r²SCAN predicts that an O atom (bonded to 1 Ga and 2 Zn; 1.81 Å from the defect) at interstitial H (charge +1; as a hydroxyl; nearest metals Zn at 2.3 Å, Zn at 2.6 Å, Zn at 2.6 Å, Zn at 2.7 Å and Ga at 2.8 Å) in amorphous InGaZnO4 (remark: such values missed their lab check; a learned potential made the glass; the sign means little, as η is near 1) has a quadrupole coupling C_Q of ¹⁷O of -5.08 MHz and a field-gradient asymmetry η of 0.96.